Calculated properties

compound & functional & remark & result \\
\hline
a-AlTiScO$_x$ (Al:Ti:Sc = 56:29:15) & r2SCAN+rVV10 & a learned potential made the glass & mass density ρ$_m$ 3.51 g/cm3 \\
a-SiAlO$_x$ (Si:Al = 57:43) & r2SCAN+rVV10 & a learned potential made the glass & mass density ρ$_m$ 2.49 g/cm3 \\
a-Ga-Al-O (cation ratio Ga:Al = 77:23) & r2SCAN+rVV10 & a learned potential made the glass & dens. 4.889 g/cm3; Young's modulus 134.307 GPa; mean cationic coordination number ⟨CN⟩ 4.654; bond length (mean) 1.877 Å; formation energy E$_f$ -2.286 eV/atom \\
a-SiAlBTiO$_x$ (Si:Al:B:Ti = 55:27:11:7) & r2SCAN+rVV10 & a learned potential made the glass; the cells have voids & mass density ρ$_m$ 2.46 g/cm3 \\
a-SiAlO$_x$ (Si:Al = 70:30) & a learned potential & - & dens. 2.328 g/cm3; total atom concentration 69.659 atoms/nm³; mean cationic coordination number 4.047 \\
a-In–As–Se (5 at.% In, 25 at.% As and 70 at.% Se) & r2SCAN+rVV10 & a learned potential made the glass & dens. 4.535 g/cm3; Young's modulus 16.916 GPa; mean coordination number ⟨r⟩ 2.410; bond length (mean) 2.452 Å; formation energy E$_f$ -0.064 eV/atom \\
a-LaSiAlO$_x$ (La:Si:Al = 59:30:11) & r2SCAN+rVV10 & a learned potential made the glass & mass density ρ$_m$ 5.02 g/cm3 \\
amorphous Sb31Ge11S33Se25 & r2SCAN+rVV10 & a learned potential made the glass & mass density ρ$_m$ 4.35 g/cm3 \\